the gas-phase dissociative ionization e⁻ + PMe2(NHMe) → PMe(NHMe)⁺ + CH3 + 2 e⁻ | B2GP-PLYP-D3(BJ)//ωB97X-D3(BJ) (remark: not checked against measurements) | thermochemical onset at 0 K: 9.22 eV
reaction SiFBr₃(g) + e⁻ → SiFBr₂(g) + Br⁻(g) | ωB97M-V//ωB97X-D3(BJ) (remark: not checked against measurements) | thermochemical onset at 0 K: 0.69 eV
gas-phase dissociative ionization e⁻ + PhNO2 → Ph⁺ + NO2 + 2 e⁻, parent molecule: nitrobenzene | B2GP-PLYP-D3(BJ)//ωB97X-D3(BJ) (remark: this method's mean absolute error is over its lab check's limit) | thermochemical onset at 0 K: 11.23 eV
gas-phase ion-pair formation e⁻ + WO2(NMe2) → WO(NMe2)⁺ + O⁻ + e⁻ | ωB97M-V//ωB97X-D3(BJ) (remark: not checked against measurements; a ground state's spin is unsure; spin-contaminated) | thermochemical onset at 0 K: 13.17 eV
H⁺ fragment ion production via e⁻ + TeH(SiH₃) → Te(SiH₃) + H⁺ + 2e⁻ in the gas phase | B2GP-PLYP-D3(BJ)//ωB97X-D3(BJ) (remark: not checked against measurements) | thermochemical onset at 0 K: 16.20 eV
gas-phase dissociative electron attachment e⁻ + Ru(allyl)I → Ru(allyl) + I⁻ | B2GP-PLYP-D3(BJ)//ωB97X-D3(BJ) (remark: not checked against measurements) | thermochemical onset at 0 K: 0.10 eV
dissociative attachment of an electron to an isolated In(OH) molecule yielding OH⁻ and atomic In | PBE0-D3(BJ)//ωB97X-D3(BJ) (remark: not checked against measurements) | thermochemical onset at 0 K: 2.30 eV
the gas-phase dissociative ionization e⁻ + C5F12 → CF3CF2CF2CF2CF2 + F⁺ + 2 e⁻, parent molecule: perfluoropentane | r2SCAN-D4//ωB97X-D3(BJ) | thermochemical onset at 0 K: 22.66 eV